{"formula": "a-InGaZnO (In:Ga:Zn = 4:2:3)", "case": "Zn atom (neighbours O at 2.00, 2.02, 2.03 and 2.47 Å; H at 1.66 Å; nearest metal Zn at 3.00 Å; 1.66 Å from the defect) at interstitial H (charge -1; as H on metal; nearest metals Zn at 1.7 Å, In at 2.0 Å, Zn at 2.4 Å, Ga at 3.2 Å and In at 3.2 Å)", "xc": "HSE06 on r2SCAN geometries", "remark": "such values missed their lab check; a learned potential made the glass; usually not the lowest form at this charge", "⁶⁷Zn NQCC (C_Q) [MHz]": 9.7, "asymmetry η_Q of the quadrupole coupling tensor": 0.75}
{"formula": "non-crystalline InGaZnO4 formed by cooling at 3 kelvin per picosecond", "case": "Zn atom (bonded to 4 O; 2.39 Å from the defect) at interstitial H (charge -1; as a hydroxyl; nearest metals Ga at 2.4 Å, In at 2.4 Å, Zn at 2.4 Å, In at 2.7 Å and Ga at 3.4 Å)", "xc": "r2SCAN", "remark": "such values missed their lab check; a learned potential made the glass; metals trap two of the electrons, and in HSE06 such forms are almost never as stable as charge +1; includes a lasting rearrangement of the glass", "⁶⁷Zn NQCC (C_Q) [MHz]": 22.8, "asymmetry η_Q of the quadrupole coupling tensor": 0.16}
{"formula": "amorphous ternary oxide containing indium and zinc in a mole ratio of 1 to 1", "case": "Zn atom (bonded to 4 O at 1.91 to 2.03 Å), non-defective cell, melt-quench realization 2", "xc": "HSE06 on r2SCAN geometries", "remark": "such values missed their lab check; a learned potential made the glass", "⁶⁷Zn NQCC (C_Q) [MHz]": -13.9}
{"formula": "a-InGaZnO (In:Ga:Zn = 3:1:1)", "case": "Zn atom (bonded to 4 O; 2.64 Å from the defect) at an O vacancy (charge 0; the missing O was bonded to 1 In and 2 Ga; nearest metals Ga at 1.6 Å, In at 1.7 Å, Ga at 2.4 Å, Zn at 2.6 Å and In at 3.4 Å)", "xc": "LAK on r2SCAN geometries", "remark": "such values missed their lab check; a learned potential made the glass", "⁶⁷Zn NQCC (C_Q) [MHz]": -15.1}